DFT results

We ran r2SCAN with HSE06 band edges on antisite S on the Se sublattice in Mg2ZnSeS2 [Cmc2_1, orthorhombic] (at the chemical potential limit most favorable to the defect) and found that its formation energy (charge 0, Fermi level at VBM) is -0.03 eV.

When an O vacancy in Cs3Y(PO4)2 [P2_1, monoclinic] (Wyckoff position 2a at (0.43, 0.32, 0.99), chemical potentials most favourable to the defect) is calculated with r2SCAN with HSE06 band edges (remark: further charges may be stable), the formation energy (charge +2, Fermi level at VBM) is -4.67 eV, the formation energy (charge +1, Fermi level at VBM) is -1.78 eV and the formation energy (charge 0, Fermi level at VBM) is 0.82 eV.

When Tm at the Sr position in SrMgSi [Pnma, orthorhombic] (at the chemical potential limit most favorable to the defect) is calculated with r2SCAN with HSE06 band edges, the formation energy (charge +1, Fermi level at VBM) is 0.51 eV and the formation energy (charge 0, Fermi level at VBM) is 0.85 eV.

When Mg at the In position in In4As3P [P-43m, cubic] (at the chemical potential limit most favorable to the defect) is calculated with r2SCAN+rVV10 with HSE06 band edges, the formation energy (charge 0, Fermi level at VBM) is 0.96 eV and the formation energy (charge -1, Fermi level at VBM) is 0.99 eV.